Calculated properties

formula; symmetry; case; functional; remark; activation barrier Ea for dissociating gaseous H2O on the surface, calculated with the RPBE functional [eV]; RPBE energy barrier for H2O dissociation from the molecularly adsorbed state [eV]; RPBE transition-state energy for H2O dissociation [eV]
tetragonal RuRh2; I4/mmm, #139; (103) face; RPBE; on (103), O next to Ru, H to Rh; 0.62; 0.82; 0.62
Heusler Co2FeGe; -; (110) face; RPBE; on (110), O next to Fe, H to Co; 0.57; 0.76; 0.57